First-principles data

With optB88-vdW//rev-vdW-DF2, we obtain for the reaction Ru(C2H5)Cp(CO)2* + O* → Ru(cyclo[CCHCHCHCH])(C2H5)(CO)2* + OH* on Ru(10-11) (remark: the same calculation in rev-vdW-DF2 missed its lab check; a lower minimum lies just before the saddle) an activation energy Ea (reference: reactants adsorbed separately) of 0.83 eV. With one-shot HSE06 on r2SCAN+rVV10 orbitals and geometries, we obtain for a free-standing (111) film of 5 cation layers cut from polar orthorhombic (Pca21) HfO2 (polar axis c, with 1 NH3 taken up on each face per 45 Å² cell) (remark: this method missed its lab check; sensitive to the arrangement of H; the k-mesh can miss a band edge) an E_vac − E_VBM(bulk) at the positive polar surface of 5.84 eV and an ionisation energy from the bulk band edge (polarisation's negative face) of 7.81 eV. With HSE06-D3(BJ)//r2SCAN+rVV10, we obtain for the reaction N-H* + MoCl5 → N-MoCl4* + HCl at a full inhibitor layer of CF3C2H4SH (bound by CF3C2H4SH + NH2* → C3H4SF3* + NH3; 3.4 per nm²) on non-crystalline Si3N4 with 4.3 surface NH2 and 4.3 surface NH per square nanometer (1.16 nm² of surface per supercell) (remark: not checked against measurements; from a constrained structure, not a true saddle; its edge-sharing tetrahedra may be unusually reactive; one patch of a glass that a learned potential made; the slab has a lower form) a TS energy relative to separated reactants of 0.47 eV, a barrier height measured from the adsorbed state of 1.07 eV and a change in transition-state energy due to the inhibitor (inhibited − uninhibited, most favorable site on each) of 1.74 eV. Calculations on the reaction H2* → 2 H* on Al/Ir-terminated IrAl(110) with harmonic transition-state theory on rev-vdW-DF2 (remark: this method missed its lab check on barriers; it probably has a faster way to split; the saddle is mainly another motion than the bond's breaking) yield a base-10 logarithm of the forward reaction rate constant in s⁻¹ at 200 °C of 10.2, a base-10 logarithm of the forward reaction rate constant in s⁻¹ at 300 °C of 10.4, a base-10 logarithm of the forward reaction rate constant in s⁻¹ at 400 °C of 10.5, a log10 of the reverse rate constant in s⁻¹ at 300 °C, per site at unit coverages of 2.1 and a log10 of the reactive sticking probability at 300 °C of -1.2. With ωB97M-V//r2SCAN+rVV10, we obtain for an inhibitor layer of chlorotrimethylsilane (bound by SiMe3Cl + H* → SiC3H9* + HCl) on methylated amorphous SiO2 (a model of SiOCH), with 2.8 Si-CH3 and 1.4 OH per nm² (1.45 nm² cell) (remark: r2SCAN+rVV10 missed its lab check on layers' densities and losses; another form might fill its gaps; one patch of a glass that a learned potential made; the slab may have a lower form; this layer may not form) a ΔE_rxn per added molecule, 0 → 0.7 nm⁻² of -0.35 eV and a ΔE_rxn per added molecule, 0.7 → 1.4 nm⁻² of 0.81 eV. With ωB97M-V/SMD//B3LYP-D4, we obtain for the aqueous cleavage of the Al-Sb bond of Al(OH)2(H2O)-SbH2 (a cluster model of AlSb) by HF (3 further explicit waters, etchant at 1 mol/L, a path on which the metal first binds the new group) (remark: this method missed its lab check; includes the metal's uptake of water; the metal may hold too few waters) an electronic energy of the post-reactive complex measured from the reactants at infinite separation of -165.3 kJ mol⁻¹. With HSE06 on r2SCAN geometries, we obtain for an ordered alloy with C on 1 of 32 Si sites in Si (Fd-3m) (neutral Si31C cell of symmetry I-43m, in tension along [111], other stresses relaxed) (remark: not checked against measurements; a rough estimate, from a coarse k-mesh; earlier instabilities weren't tested) a tensile σ_ideal (estimated at r2SCAN ε_peak) of 22.9 GPa. With harmonic transition-state theory on optB88-vdW//rev-vdW-DF2, we obtain for the reaction CF4* → CF3* + F* on Mo(110) (remark: the same calculation in rev-vdW-DF2 missed its lab check on barriers) a base-10 logarithm of the forward reaction rate constant in s⁻¹ at 200 °C of 2.6, a base-10 logarithm of the forward reaction rate constant in s⁻¹ at 300 °C of 4.4, a base-10 logarithm of the forward reaction rate constant in s⁻¹ at 400 °C of 5.7, a log10 of the reverse rate constant in s⁻¹ at 300 °C, per site at unit coverages of -12.1 and a log10 of the reactive sticking probability at 300 °C of -8.7. With transition-state theory on optB88-vdW//r2SCAN+rVV10, we obtain for the reaction Mo(PhEt)2 → C16H19Mo* + H* (by C-H scission; Mo(PhEt)2 = bis(ethylbenzene)molybdenum) at a full inhibitor layer of pyridine (bound by pyridine → C5H4N* + ½ H2; 4.7 per nm²), less one molecule per cell, on clean (110) surface of tungsten (lateral cell area 1.48 nm², under 10 Pa of gas) (remark: not checked against measurements; a spectator ligand has slipped on or left its metal; a structure isn't fully relaxed; other bonds change too; the inhibitors move aside, over an unknown barrier; with estimated vibrations) a base-10 logarithm of the reactive sticking coefficient, 250 °C of -4.7. With harmonic transition-state theory on rev-vdW-DF2, we obtain for the elementary step N2H4* → NH2NH* + H* on CH2CHCH2-covered Rh(111) with 3.0 preadsorbed CH2CHCH2 per nm² (slab area 1.01 × 10⁻¹⁴ cm² per cell) (remark: this method missed its lab check on clean surfaces' barriers; any barrier to entering the layer is left out) a log₁₀ of the reaction probability per gas-surface collision at 300 °C, without blocking by the layer of -0.3. Calculations on Ti3AlC2 (P63/mmc) (r2SCAN structure) with r2SCAN yield a Sharvin conductance per unit area through the (0001) plane of 0.169 ×10¹⁵ S/m², a Sharvin conductance per unit area through the (10-10) plane of 0.451 ×10¹⁵ S/m², a Sharvin conductance per unit area through the (11-20) plane of 0.436 ×10¹⁵ S/m² and a Sharvin conductance per unit area through the (10-11) plane of 0.447 ×10¹⁵ S/m². With RPBE//rev-vdW-DF2, we obtain for the reaction Hf(cyclo[CCHCHCHCH])* → Hf* + cyclo[CCHCHCHCH]* on Hf/N-terminated HfN(100) (remark: the program warned about an electronic state; DFT didn't follow the whole path) an activation energy from the adsorbed reactant of 2.41 eV. With scalar-relativistic LDA, we obtain for an isolated neutral Sc–La atom pair (lowest-energy state found, with respect to the isolated atoms) (remark: not checked against measurements) an interaction potential at an internuclear distance of 0.7 Å of 610.1 eV, an interaction potential at an internuclear distance of 0.8 Å of 382.5 eV, an interaction potential at an internuclear distance of 0.9 Å of 250.2 eV, an interaction potential at an internuclear distance of 1 Å of 163.7 eV, an interaction potential at an internuclear distance of 1.1 Å of 105.9 eV and an interaction potential at an internuclear distance of 1.2 Å of 69.76 eV. With harmonic transition-state theory on optB88-vdW//rev-vdW-DF2, we obtain for the reaction Cu(acac)2* → Cu(acac)* + acac* on Al-terminated θ-CuAl2(001) precovered with 5.5 C2H5 per nm² (1.83 nm² cell, acac: acetylacetonate) (remark: the same calculation in rev-vdW-DF2 missed its lab check on clean surfaces' barriers; the surface itself rearranges; the layer rearranges into a higher form than its reference, and a lower one may exist; getting through the layer probably has a higher barrier; may be too fast, as any rise to the separated fragments isn't counted) a log₁₀ of the reaction probability per gas-surface collision at 300 °C, without blocking by the layer of -0.1. With r2SCAN+rVV10, we obtain for the etch step CH3F(g) → CH3 (on 2 Ni) + F (on 1 Si) (CH3F breaking its C-F bond) on bare NiSi(010), in the setting Pnma, whose b is the shortest axis (1.13 nm² cell) (remark: not checked against measurements; the surface is metastable, as it has a lower form) a barrier height measured from the adsorbed state of 0.55 eV, a TS energy relative to separated reactants of 0.19 eV, an activation energy of the reverse reaction of 2.44 eV and an overall barrier (largest rise from any state to a later one) of 0.55 eV. Calculations on the unimolecular decomposition SiF2(OH)⁻ → F⁻ + SiF(OH) in vacuum with ωB97M-V//ωB97X-D3(BJ) (remark: not checked against measurements) yield a 0 K dissociation energy of 3.14 eV. Calculations on a free-standing (001) slab of polar orthorhombic (Pca21) ZrO2 with 6 cation layers (2 H2O added per 27 Å² cell on each of the two surfaces, polar c axis, (+) and (−) faces those of the as-cut slab) with r2SCAN+rVV10 (remark: not checked against measurements; the film left that phase as it relaxed, and what it became depends on the search) yield an average bond length of 3-fold coordinated O at the positive polar surface of 2.10 Å, an average q_Bader of O bound to 3 cations (P+ face) of -1.31 e, a mean distance from OH to its 2 neighboring cations at the surface with positive polarization charge of 2.21 Å and an average Bader charge qB of OH bridging 2 cations on the positively polarised face of -0.70 e. Calculations on interstitial molecular O2 in amorphous In-Ga-Zn-O with In:Ga:Zn of 3:1:1 (next to a void, where at charge 0 it settles as molecular O2 in the triplet state, both O atoms lacking bonds to metal cations) with r2SCAN (remark: a learned potential made the glass; not checked against measurements, and a related check on crystals missed; one site in one model; includes a lasting rearrangement of the glass) yield a transition level (0/2−) below Ec of 0.23 eV, an acceptor level (0/−) below Ec of 0.28 eV and a double acceptor level (−/2−) below Ec of 0.18 eV. With LAK on r2SCAN geometries, we obtain for an O atom (bonded to 1 Ga and 2 Zn; to 1 Ga and 3 Zn without the defect; 2.72 Å from the defect) at an O vacancy holding one H (charge -1; as H on metal; the missing O was bonded to 2 In and 1 Ga; nearest metals Zn at 1.5 Å, In at 1.9 Å, Zn at 2.1 Å, Zn at 2.6 Å and Ga at 3.0 Å) in a-InGaZnO4 (cooling rate 270 K/ps) (remark: such values missed their lab check; a learned potential made the glass; metals trap two of the electrons, and in HSE06 such forms are almost never as stable as charge +1; includes a lasting rearrangement of the glass) a C_Q (e²qQ/h) of ¹⁷O of 5.01 MHz. With r2SCAN, we obtain for Ag at the coincidence interface of Cu(111) with O-terminated α-quartz SiO2(0001) (one solute atom per 0.66 nm², matched at 4:1 surface cells, rotated by 0°, SiO2 strained by 2.8% and 2.8%) (remark: this method missed its lab check; an idealized interface, with no sites tried inside the SiO2; the conductor would break within itself first; the bare oxygen-rich face may have a lower form) a Rice-Wang change in cleavage work per impurity atom (negative when embrittling), impurity left on the Cu side of the cleaved interface of -0.61 eV and a ΔW_sep per unit area, solute staying with the Cu slab on separation of -0.15 J/m². With optB88-vdW//rev-vdW-DF2, we obtain for MnP-type WP (Pnma) (remark: not checked against measurements) an E_form (from solid W and black phosphorus) of -0.3 eV atom⁻¹. With r2SCAN+rVV10 on rev-vdW-DF2 geometries, we obtain for an ordered monolayer of the alkyne C10H18 (R-C≡CH → RCC* + ½ H2, R = octyl) on bare TiN(100) (3.2 molecules per nm², 2 per cell) (remark: this kind of calculation missed its lab check; such changes were mostly too negative) a work-function modification Δϕ due to the coating of 0.93 eV. With ωB97M-V without VV10//ωB97X-D3(BJ), we obtain for gaseous GeCl3(acac) (name: (acetylacetonato)trichlorogermane) a μ of 7.21 D. Calculations on the reaction CH3CNCH3* → CH3NCCH2* + H* on Cu(111) with rev-vdW-DF2 yield a length of the breaking C-H bond in the transition state of 1.77 Å, a modulus of the imaginary harmonic frequency of the transition structure on a rigid slab of 1019 cm-1, a net Bader charge of the adsorbate at the transition state of -0.66 e and a zero-point energy contribution to the forward activation barrier of -0.19 eV.